Simulation summary

## monoclinic francium lead antimonide (FrPbSb) (C2/m, no. 12), substitutional Bi on the Sb site (Bi(Sb)), 1 in 12
PET-MAD-S 1.6 (machine-learned potential) results
ΔE_sub: 0.27 eV

## monoclinic ordered Zn₀.₂₅Cd₀.₂₅Hg₀.₅S₀.₇₅Se₀.₂₅ (Pm, no. 6)
mBEEF results
electron band mass: 0.09 m0

## triclinic titanium hafnium tantalum selenide (TiHfTaSe₆) (P1, no. 1)
HISS results
D(E) averaged from about 0.4 eV below to about 0.4 eV above EF: 0.286 states/eV per atom

## Ca4Y3ScTe8 (R-3m), neutral Sc interstitial, 32-atom cell
r²SCAN results
D(E) averaged from about 0.4 eV below to about 0.4 eV above EF: 0.492 states/eV per atom